Within DFT-r2SCAN, Al4Ga3NiCa2 (P-4m2, #115) is found to have a volume per atom of 18.9 A^3/atom.
SnZn4Sr (F-43m, #216) was studied in DFT (LDA) (remark: doubtful: it includes the strain energy of another functional's geometry), where its ΔEf equals -0.08 eV atom⁻¹.
Co3U2Si (P63/mmc, #194) was studied in BEEF-vdW, where its density of electronic states g(E) within roughly 0.4 eV on either side of the Fermi level equals 1.477 states/eV per atom, its electron spin polarization in an energy window around EF equals 21.23 % and its maximum spin magnetic moment on a single atom equals 0.792 μB.
Within r²SCAN-L, GaV4C2As (P-6m2, #187) is found to have a volume per atom of 11.9 A^3/atom.